First-principles data

Cd2ZnTe3 (I-4m2, tetragonal); DFT-LDA; formation energy -0.3 eV per atom
InOF (R-3m, rhombohedral); DFT (PBEsol); formation energy -2.0 eV per atom
Na2LiF3 (Immm); DFT (PBEsol); formation energy -2.8 eV per atom
InGa3Sb4 (P-4m2); DFT-LDA; formation energy -0.1 eV per atom
sinoite (Si2N2O); WC (remark: doubtful: it includes the strain energy of another functional's geometry); formation energy -1.7 eV per atom; vs expt.: formation enthalpy -925 kJ/mol (sinoite, 298.15 K)
CaMg2Sb2 (P-3m1); DFT (PBEsol); formation energy -0.7 eV per atom
Tl3TaS4 (I-43m, cubic); MACE-MPA-0 (machine-learned potential); formation energy -0.7 eV per atom
shandite-type Ni3Sn2S2; r2SCAN meta-GGA; formation energy -0.4 eV per atom
TaSiC2 (P3m1, trigonal); DFT-LDA; formation energy 0.1 eV per atom
TiMoGe (R3m, rhombohedral); DFT (PBEsol); formation energy 0.0 eV per atom
TaNbN (P4/nmm, tetragonal); r2SCAN meta-GGA; formation energy -0.8 eV per atom
LiCaF3 (Pm-3m, cubic); DFT (PBEsol); formation energy -3.4 eV per atom